Calculated properties

According to r2SCAN with spin–orbit coupling, tohdite (Al<sub>5</sub>O<sub>7</sub>(OH)) has a valence-band spin splitting Δ<sub>v</sub> of 0.00 meV and a conduction-band spin splitting Δ<sub>c</sub> of 0.00 meV.
According to r2SCAN with spin–orbit coupling, CaBi(BF4)F6 (P21/c) has a valence-band spin splitting Δ<sub>v</sub> of 0.00 meV, a valence-band spin-splitting strength α<sub>v</sub> of 0.00 eV Å, a conduction-band spin splitting Δ<sub>c</sub> of 0.00 meV and a spin-splitting parameter α of the conduction band of 0.00 eV Å.
According to r2SCAN with spin–orbit coupling, C<sub>10</sub>H<sub>15</sub>AuClOP (P-1) has a valence-band spin splitting Δ<sub>v</sub> of 0.00 meV, a valence-band spin-splitting strength α<sub>v</sub> of 0.00 eV Å, a conduction-band spin splitting Δ<sub>c</sub> of 0.00 meV and a spin-splitting parameter α of the conduction band of 0.00 eV Å.
According to r2SCAN with spin–orbit coupling, SrCdAsH (P6<sub>3</sub>mc) has a valence-band spin splitting Δ<sub>v</sub> of 66 meV, a conduction-band spin splitting Δ<sub>c</sub> of 0.00 meV and a spin-splitting parameter α of the conduction band of 0.15 eV Å.
According to r2SCAN with spin–orbit coupling, Al<sub>2</sub>Si<sub>2</sub>O<sub>5</sub>(OH)<sub>4</sub> (Cc) has a valence-band spin splitting Δ<sub>v</sub> of 0.00 meV and a conduction-band spin splitting Δ<sub>c</sub> of 0.00 meV.
According to r2SCAN with spin–orbit coupling, C<sub>32</sub>H<sub>32</sub>N<sub>2</sub>O<sub>4</sub>Zn (C2) has a valence-band spin splitting Δ<sub>v</sub> of 0.00 meV and a conduction-band spin splitting Δ<sub>c</sub> of 0.00 meV.
According to r2SCAN with spin–orbit coupling, C<sub>13</sub>H<sub>10</sub>ClI<sub>2</sub>N (C2/c) has a valence-band spin splitting Δ<sub>v</sub> of 0.00 meV, a valence-band spin-splitting strength α<sub>v</sub> of 0.00 eV Å, a conduction-band spin splitting Δ<sub>c</sub> of 0.00 meV and a spin-splitting parameter α of the conduction band of 0.00 eV Å.
According to r2SCAN with spin–orbit coupling, CsTl<sub>2</sub>PaBr<sub>8</sub> (P2/m) has a valence-band spin splitting Δ<sub>v</sub> of 0.00 meV, a valence-band spin-splitting strength α<sub>v</sub> of 0.00 eV Å, a conduction-band spin splitting Δ<sub>c</sub> of 0.00 meV and a spin-splitting parameter α of the conduction band of 0.00 eV Å.
At the r2SCAN with spin–orbit coupling level, NaYIn<sub>2</sub>Br<sub>6</sub> (R3) shows a valence-band spin splitting Δ<sub>v</sub> of 0.00 meV, a valence-band spin-splitting strength α<sub>v</sub> of 0.07 eV Å, a conduction-band spin splitting Δ<sub>c</sub> of 4 meV and a spin-splitting parameter α of the conduction band of 0.11 eV Å.
According to r2SCAN with spin–orbit coupling, Zr<sub>2</sub>ON<sub>2</sub> (P1) has a valence-band spin splitting Δ<sub>v</sub> of 0.00 meV and a conduction-band spin splitting Δ<sub>c</sub> of 0.00 meV.
At the r2SCAN with spin–orbit coupling level, CsKB<sub>2</sub>Br<sub>8</sub> (P-3) shows a valence-band spin splitting Δ<sub>v</sub> of 0.00 meV, a valence-band spin-splitting strength α<sub>v</sub> of 0.00 eV Å, a conduction-band spin splitting Δ<sub>c</sub> of 0.00 meV and a spin-splitting parameter α of the conduction band of 0.00 eV Å.
At the r2SCAN with spin–orbit coupling level, olivine-type Mg<sub>2</sub>SiS<sub>4</sub> shows a valence-band spin splitting Δ<sub>v</sub> of 0.00 meV, a valence-band spin-splitting strength α<sub>v</sub> of 0.00 eV Å, a conduction-band spin splitting Δ<sub>c</sub> of 0.00 meV and a spin-splitting parameter α of the conduction band of 0.00 eV Å.